Q: What does LAK on r2SCAN geometries give for an In atom (bonded to 5 O at 2.04 to 2.37 Å) in a-InGaZnO4 (cooling rate 3 K/ps) (quenched sample no. 1, free of defects) (remark: such values missed their lab check, which had only other elements; a learned potential made the glass)?
A: The C_Q(¹¹⁵In) is -315 MHz.

Task: estimate the r2SCAN with semicore states result for an In atom (bonded to 5 O at 2.08 to 2.29 Å) in amorphous In-Ga-Zn oxide (In:Ga:Zn = 3:1:2) (defect-free, quenched sample 1) (remark: such values missed their lab check, which had only other elements; a learned potential made the glass).
Answer: C_Q(¹¹⁵In) 275 MHz